[r²SCAN on HSE06 geometries] wurtzite AlN, Y-O pair (YAl–ON), charge 0, spin 1/2, about C1 symmetry, nucleus: Al with 4 N at 1.85 to 1.90 Å, 5.37 Å from the atom with the most spin (remark: this charge is never the stable one): e²qQ/h of ²⁷Al = -2.22 MHz, local spin population from Voronoi analysis = 0.005 electrons
[HSE06 hybrid DFT] theta-Al2O3 (C2/m, No. 12), Hf-Hf pair (HfAl–HfAl), charge +1, spin 1/2, on the Al site with 6 O at a mean 1.93 Å and the Al site with 6 O at a mean 1.93 Å, about Cs symmetry, nucleus: Al with 6 O at 1.83 to 2.05 Å, 3.15 Å from the atom with the most spin: e²qQ/h of ²⁷Al = 5.25 MHz, EFG asymmetry parameter η = 0.15, local spin population from Voronoi analysis = 0.002 electrons, s contribution to the site's PAW-sphere spin magnetisation = 0.001 electrons